r2SCAN meta-GGA run on NbMnSi [P-62m, #189], (10-10) surface, top layer Nb, then Si finished: change in distance of the outermost Nb atoms from the slab midplane on relaxation = -0.17 angstrom
r2SCAN meta-GGA run on Ba2YAg5S6 [C2/m, #12], (10-1) surface, top layer Ag, then Ag finished: change in distance of the outermost Ag atoms from the slab midplane on relaxation = -0.35 angstrom
r2SCAN meta-GGA run on NbCoAs [Pnma, #62], (001) surface, top layer Nb, then As finished: change in distance of the outermost Nb atoms from the slab midplane on relaxation = -0.18 angstrom
r2SCAN meta-GGA run on Bi2Te2O5(TeO3)2 [P21/c, #14], (001) surface, top layer O, then half a layer of Te4O2 and O finished: change in distance of the outermost O atoms from the slab midplane on relaxation = -2.06 angstrom
r2SCAN+rVV10 run on Cu3TaTe4 [P-43m], (110) surface, ending in half a plane of Cu2Te2 over CuTaTe2 finished: change in distance of the outermost Cu atoms from the slab midplane on relaxation = -0.37 angstrom, change in distance of the outermost Te atoms from the slab midplane on relaxation = 0.02 angstrom
r2SCAN+rVV10 run on InSbS3 [Pnma, #62], (101) surface, top layer Sb, then S and S finished: change in distance of the outermost Sb atoms from the slab midplane on relaxation = -0.20 angstrom
r2SCAN+U run on scandium chromite [Pnma, #62], (001) surface, top layer 2 O, then O finished: change in distance of the outermost O atoms from the slab midplane on relaxation = -0.18 angstrom
r2SCAN+rVV10 run on KYGeS4 [P21], (10-4) surface, ending in K (out of K2Y2) over S, half a plane of K2Y2, Ge, 3 S, S, 3 S, Ge, KY2 (out of K2Y2) and Ge finished: change in distance of the outermost K atoms from the slab midplane on relaxation = -0.20 angstrom
r2SCAN+rVV10 run on rock-salt CaTe [Fm-3m], (110) surface, ending in CaTe over CaTe finished: change in distance of the outermost Ca atoms from the slab midplane on relaxation = -0.22 angstrom, change in distance of the outermost Te atoms from the slab midplane on relaxation = 0.09 angstrom
r2SCAN meta-GGA run on LaRhSn [P-62m], (10-10) surface, ending in La over Rh finished: change in distance of the outermost La atoms from the slab midplane on relaxation = -0.21 angstrom
r2SCAN meta-GGA run on Ti5RhSb2 [I4/mcm], (101) surface, ending in half a plane of TiRh over Ti finished: change in distance of the outermost Ti atoms from the slab midplane on relaxation = -0.29 angstrom, change in distance of the outermost Rh atoms from the slab midplane on relaxation = 0.00 angstrom
r2SCAN+U run on La2NiO3F2 [Cccm, #66], (131) surface, top layer OF, then F finished: change in distance of the outermost F atoms from the slab midplane on relaxation = -0.25 angstrom, change in distance of the outermost O atoms from the slab midplane on relaxation = -0.23 angstrom
r2SCAN+U run on Sr2MnTeO6 [I4/m, #87], (101) surface, top layer half a layer of Mn, then O finished: change in distance of the outermost Mn atoms from the slab midplane on relaxation = -0.45 angstrom
r2SCAN+rVV10 run on C11H11NO5Zn [P-1, #2], (10-2) surface, top layer H (out of COH2), then CH2 (out of C5H3), half a layer of H, O (out of O2H), half a layer of H, OH (out of O2H), half a layer of H, N, C4H (out of C5H3), C, ZnCH, O, 3 C, COH (out of COH2) and H finished: change in distance of the outermost H atoms from the slab midplane on relaxation = 0.04 angstrom
r2SCAN+U run on CoSb2O4 [P42/m, #84], (210) surface, top layer half a layer of Co, then SbO2 finished: change in distance of the outermost Co atoms from the slab midplane on relaxation = -0.64 angstrom
r2SCAN meta-GGA run on Mn2Ga2Ge [C2/m, #12], (201) surface, top layer Ga, then Mn finished: change in distance of the outermost Ga atoms from the slab midplane on relaxation = -0.22 angstrom
r2SCAN meta-GGA run on YbRh [Pm-3m, #221], (100) surface, top layer half a layer of Yb, then Rh finished: change in distance of the outermost Yb atoms from the slab midplane on relaxation = -0.20 angstrom
r2SCAN meta-GGA run on ScGe2 [Cmcm], (001) surface, ending in half a plane of ScGe2 over ScGe2 finished: change in distance of the outermost Sc atoms from the slab midplane on relaxation = -0.03 angstrom
r2SCAN+rVV10 run on Cd2TeS [I-42d, #122], (110) surface, top layer Cd, then TeS finished: change in distance of the outermost Cd atoms from the slab midplane on relaxation = -0.61 angstrom
r2SCAN meta-GGA run on Mo2CrB2 [P4/mbm, #127], (100) surface, top layer half a layer of Cr, then B finished: change in distance of the outermost Cr atoms from the slab midplane on relaxation = 0.14 angstrom
r2SCAN meta-GGA run on Er2Si2O7 [C2/m], (111) surface, ending in O over ErO finished: change in distance of the outermost O atoms from the slab midplane on relaxation = -0.26 angstrom
r2SCAN meta-GGA run on fluorite-type mercury difluoride, (331) surface, top layer F, then Hg finished: change in distance of the outermost F atoms from the slab midplane on relaxation = -0.02 angstrom
r2SCAN meta-GGA run on Ba5LaO6 [C2/m, #12], (131) surface, top layer O, then Ba5LaO4 finished: change in distance of the outermost O atoms from the slab midplane on relaxation = -0.41 angstrom
r2SCAN meta-GGA run on SrGe2O5 [P-1, #2], (100) surface, top layer O, then Sr finished: change in distance of the outermost O atoms from the slab midplane on relaxation = -0.24 angstrom